Computed values

compound & symmetry & functional & result \\
\hline
orthorhombic CuAcSrO$_4$ & #63 & r²SCAN & absolute value of the spin moment μ$_S$ at the Cu site (SOC included) 0.75 Bohr magnetons \\
NiGeF6 & R-3 & HSE & calculated electronic band gap 6.38 eV \\
tetragonal Cu$_2$Zr$_9$P$_4$ & #127 & r²SCAN & average partial charge on zirconium by Bader partitioning 1.04 e; average partial charge on copper by Bader partitioning -1.01 e; average partial charge on phosphorus by Bader partitioning -1.84 e \\
monoclinic InCuSr & #12 & r²SCAN & imaginary part of the interband dielectric function at 3 eV 8.5; imaginary part of the interband dielectric function at 5 eV 3.4 \\